| Formula | Case | Functional | Remark | Shortest bond length Mo-Mo [Å] | Longest bond length Mo-Mo [Å] | Bond length Mo-N (to the adsorbate) [Å] | Bond length Mo-Sn (to the adsorbate) [Å] |
|---|---|---|---|---|---|---|---|
| bare Mo(110) | surface Mo atom (bonded to 10 Mo, and to N and Sn of the adsorbate; 0.2 Å above the adsorbate-free surface's top heavy atom; one of 2 alike) beside intact adsorbed Sn(NMe2)4, coverage 0.89 per nm² | r²SCAN+rVV10 | at best metastable, as a reacted form is lower | 2.73 | 3.31 | 2.22 | 2.91 |